Simulation summary

r²SCAN run on Mg2GaPN4 [Pmn21] finished: electrons per atom (filled shells, Ga 4s) = 0.8, band centre from the valence band top (filled shells, Ga 4s) = -7.73 eV, electrons per atom (filled shells, Ga 4p) = 1.1, band centre from the valence band top (filled shells, Ga 4p) = -4.14 eV, electrons per atom (filled shells, P 3p) = 1.2, band centre from the valence band top (filled shells, P 3p) = -5.21 eV
r²SCAN run on Li3BaTcN3 [#148] finished: electrons per atom (filled shells, Ba 5p) = 5.9, band centre from the valence band top (filled shells, Ba 5p) = -13.17 eV, electrons per atom (filled shells, Tc 4d) = 5.2, band centre from the valence band top (filled shells, Tc 4d) = -4.37 eV, electrons per atom (filled shells, N 2p) = 4.4, band centre from the valence band top (filled shells, N 2p) = -3.53 eV